Computed values

Rh(EtCp)(cod) adsorbed on Rh(211) precovered with 7.3 CO per nm², 1.78 nm² cell, cod: 1,5-cyclooctadiene
functional: rev-vdW-DF2
shortest bond from adsorbate Rh to surface Rh: 2.74 angstrom
shortest C-Rh distance (adsorbate C, surface Rh): 2.17 angstrom
maximum C–C bond distance in the adsorbate: 1.55 angstrom
maximum Rh-C bond length within the adsorbate: 2.49 angstrom

4H-SiC(1-100)/SiO₂ interface structure, added C atom (bonded to 3 C at 1.55 to 1.57 Å; 2.3 Å into the 4H-SiC from the interface) at C on Si's site (charge -1; spin moment 1 μB; 2.3 Å into the 4H-SiC from the interface) in a stack
functional: r2SCAN ΔSCF on HSE06 geometries
remark: atoms' shifts narrowly missed their lab check; one small model of the interface; the mean of any spin-split line; includes a move of the unpaired electrons, which photoemission may not show
C 1s core-level shift (CLS) referenced to the average binding energy inside the 4H-SiC with the defect absent: 1.47 eV